monoclinic hafnium oxide, N_O-H_i associate, at the O site with 3 Hf neighbors (average distance 2.08 Å), spin moment 1 μB in the +3 charge state and 0 μB in the +2 charge state, with the +3 charge state in a metastable structure by DFT-HSE06 (remark: it has rearranged away from the named sites; one charge is never the lowest (negative U); the pair isn't bound at some charges) → configuration coordinate displacement ΔQ for the +3/+2 transition 2.66 amu^½ Å, largest atomic displacement between the +3 and +2 charge states 0.17 Å